[rev-vdW-DF2] an adlayer of CH3C on Cu(111), 0.9 nm² cell: work function at a coverage of 7.8 per nm² = 3.39 eV, average QTAIM (Bader) charge per adsorbate at 7.8 nm⁻² = -0.42 e, work function at a coverage of 8.9 per nm² = 3.35 eV, average QTAIM (Bader) charge per adsorbate at 8.9 nm⁻² = -0.43 e
[RPBE on rescaled r2SCAN geometries] titanium nitride (Fm-3m, cubic), freestanding 2.99 nm (110) film, 20 atomic layers (remark: this method missed its lab check on elements' work functions): workfunction ϕ = 2.95 eV